DFT results

Task: estimate the PBEsol on r²SCAN+rVV10 geometries result for a T-phase (P42/nmc) ZrO2 (110) film with 6 layers of metal ions and vacuum on both sides (indexed with a = 3.6 Å, b = 3.6 Å, c = 5.2 Å, 2 × (O → NH) per 26 Å² on each surface) (remark: not checked against measurements; it may have no barrier to the lower form; sensitive to the arrangement of H; only metastable).
Answer: magnitude of the difference between its faces' vacuum levels 0.01 eV

Task: estimate the HSE06 on r²SCAN+rVV10 geometries result for a free-standing (010) film of 4 cation layers cut from polar orthorhombic (Pca21) Hf0.5Zr0.5O2 (polar axis c, Hf and Zr in alternate planes, with 2 H2O taken up on each face per 27 Å² cell) (remark: not checked against measurements; sensitive to the arrangement of H).
Answer: magnitude of the difference between its faces' vacuum levels 0.00 eV and change in ionisation energy from the bare film (from the bulk band edge, mean of both faces) -0.68 eV

Task: estimate the LDA on r²SCAN+rVV10 geometries result for a free-standing (010) film of 6 cation layers cut from antipolar orthorhombic (Pbca) HfO2 (indexed on a 10.0 × 5.2 × 5.0 Å cell, with 2 H2O taken up on each face per 50 Å² cell) (remark: not checked against measurements; sensitive to the arrangement of H).
Answer: magnitude of the difference between its faces' vacuum levels 0.01 eV